Q: What does PBE0-D3(BJ)//ωB97X-D3(BJ) give for the gas-phase dissociation ZnEt2(PMe3) → ZnEt2 + PMe3 (remark: not checked against measurements)?
A: The 0 K bond dissociation energy is 0.41 eV.

Task: estimate the B2GP-PLYP-D3(BJ)//ωB97X-D3(BJ) result for the unimolecular decomposition of RuO₂I₂(g) to RuO₂I(g) and I(g) (remark: not checked against measurements).
Answer: 0 K bond dissociation energy 1.89 eV

Task: estimate the PBE0-D3(BJ)//ωB97X-D3(BJ) result for the unimolecular decomposition of NbF₂Cl(g) to NbFCl(g) and F(g) (remark: not checked against measurements).
Answer: 0 K bond dissociation energy 5.77 eV

Q: What does PBE0-D3(BJ)//ωB97X-D3(BJ) give for the unimolecular decomposition of AlCl₂(NH₂)(g) to AlCl(NH₂)(g) and Cl(g) (remark: not checked against measurements)?
A: The 0 K bond dissociation energy is 4.96 eV.

Q: What does B2GP-PLYP-D3(BJ)//ωB97X-D3(BJ) give for the gas-phase dissociation GaMeBr → GaBr + CH3 (remark: not checked against measurements)?
A: The 0 K bond dissociation energy is 0.84 eV.

Task: estimate the ωB97M-V//ωB97X-D3(BJ) result for the gas-phase dissociation GeCl3(NMe2) → GeCl2(NMe2) + Cl (remark: not checked against measurements).
Answer: 0 K bond dissociation energy 3.78 eV

Task: estimate the CCSD(T)//ωB97X-D3(BJ) result for the gas-phase dissociation BH(OtBu) → BH + OtBu (remark: not checked against measurements).
Answer: 0 K bond dissociation energy 5.07 eV

Q: What does PBE0-D3(BJ)//ωB97X-D3(BJ) give for the gas-phase dissociation SiH2(NsBu2) → SiH(NsBu2) + H (remark: not checked against measurements)?
A: The 0 K bond dissociation energy is 2.21 eV.

Task: estimate the ωB97M-V//ωB97X-D3(BJ) result for NiO → Ni + O (gas phase) (remark: not checked against measurements; unsure, as CCSD(T) disagrees; the double hybrid and the other functionals disagree).
Answer: 0 K bond dissociation energy 3.64 eV

Q: What does B2GP-PLYP-D3(BJ)//ωB97X-D3(BJ) give for the gas-phase dissociation SnMe2F → SnMe2 + F (remark: not checked against measurements)?
A: The 0 K bond dissociation energy is 3.97 eV.

Q: What does r2SCAN-D4//ωB97X-D3(BJ) give for the gas-phase dissociation SiCl2(OMe2) → SiCl(OMe2) + Cl (remark: not checked against measurements)?
A: The 0 K bond dissociation energy is 4.37 eV.

Task: estimate the CCSD(T)//ωB97X-D3(BJ) result for the unimolecular decomposition of MoOCl₄(g) to MoOCl₃(g) and Cl(g) (remark: not checked against measurements; some of this molecule's thresholds have a large triples correction).
Answer: 0 K bond dissociation energy 2.02 eV

Q: What does PBE0-D3(BJ)//ωB97X-D3(BJ) give for the gas-phase dissociation Te(SiH3)Cl → Te(SiH3) + Cl (remark: not checked against measurements)?
A: The 0 K bond dissociation energy is 2.53 eV.

Q: What does CCSD(T)//ωB97X-D3(BJ) give for the gas-phase dissociation SiH2Me → SiH2 + CH3 (remark: not checked against measurements)?
A: The 0 K bond dissociation energy is 2.72 eV.

Task: estimate the ωB97M-V//ωB97X-D3(BJ) result for the gas-phase dissociation Ir(acac)2 → Ir(acac) + acac (acac: acetylacetonato) (remark: not checked against measurements).
Answer: 0 K bond dissociation energy 5.04 eV

Task: estimate the ωB97M-V//ωB97X-D3(BJ) result for the gas-phase dissociation Zn(NEtMe)2 → Zn(NEtMe) + NEtMe (remark: not checked against measurements).
Answer: 0 K bond dissociation energy 3.05 eV

Task: estimate the r2SCAN-D4//ωB97X-D3(BJ) result for the unimolecular decomposition of SiOF₂(g) to SiOF(g) and F(g) (remark: not checked against measurements).
Answer: 0 K bond dissociation energy 6.04 eV

Q: What does ωB97M-V//ωB97X-D3(BJ) give for the gas-phase dissociation InMe2Et → InMe2 + C2H5 (remark: not checked against measurements)?
A: The 0 K bond dissociation energy is 2.49 eV.

Q: What does r2SCAN-D4//ωB97X-D3(BJ) give for gas-phase SnCl₃(OCH₂CF₃) fragmentation yielding SnCl₃ and OCH₂CF₃ (remark: not checked against measurements)?
A: The 0 K bond dissociation energy is 2.90 eV.

Q: What does r2SCAN-D4//ωB97X-D3(BJ) give for gas-phase Ir(C₂H₄)(CO) fragmentation yielding Ir(CO) and C₂H₄ (remark: not checked against measurements)?
A: The 0 K bond dissociation energy is 1.78 eV.

Task: estimate the CCSD(T)//ωB97X-D3(BJ) result for the gas-phase dissociation Mo(O)Me → MoMe + O (remark: not checked against measurements; some of this molecule's thresholds have a large triples correction).
Answer: 0 K bond dissociation energy 6.16 eV

Task: estimate the B2GP-PLYP-D3(BJ)//ωB97X-D3(BJ) result for the gas-phase dissociation TeF3 → TeF2 + F (remark: not checked against measurements).
Answer: 0 K bond dissociation energy 3.23 eV

Q: What does B2GP-PLYP-D3(BJ)//ωB97X-D3(BJ) give for the gas-phase dissociation Htriaz → triaz + H (parent molecule: 1,3-diisopropyltriazene, triaz: the neutral radical of the 1,3-diisopropyltriazenido ligand) (remark: not checked against measurements)?
A: The 0 K bond dissociation energy is 3.95 eV.

Task: estimate the ωB97M-V//ωB97X-D3(BJ) result for the gas-phase dissociation BMe2Cl → BMe2 + Cl (remark: not checked against measurements).
Answer: 0 K bond dissociation energy 5.43 eV